formula & symmetry & theory & remark & formation energy [eV/atom] \\
\hline
Na2Pd3 & Immm & MACE-MPA-0 (machine-learned potential) & - & -0.02 \\
InPt₂Sc & Cmcm, no. 63 & r²SCAN & - & -1.01 \\
PdPtFe₂ & P4/mmm, no. 123 & TPSS & doubtful: it includes the strain energy of another functional's geometry & -0.14 \\
GaKS₂ & I4/mcm, no. 140 & HSE06 & - & -1.13 \\
CdMg₃O₄ & P4̄3m, no. 215 & MS2 & doubtful: it includes the strain energy of another functional's geometry & -2.20 \\
Hf₂S₄BrCl₃ & P1, no. 1 & r²SCAN & doubtful: it includes the strain energy of another functional's geometry & -1.55 \\
Cu₃Ti₅ & Im3̄m, no. 229 & PET-OMAD-S (machine-learned potential) & - & 0.00 \\
B4AlSb3As2 & Imm2 & HSE06 & - & 0.23 \\